SOGGA run on monoclinic Ni4Au2CuAgPb8 [C2/m, monoclinic] (remark: doubtful: it includes the strain energy of another functional's geometry) finished: mixing enthalpy with respect to P2/m Ni2AuAgPb4 and P2/m Ni2AuCuPb4 = 2.019 meV/atom